monoclinic PdSrO3 (space group C2/m, no. 12), +2% biaxial strain in (010), no Poisson relaxation by hybrid DFT (HSE06) => calculated band-gap energy 3.04 eV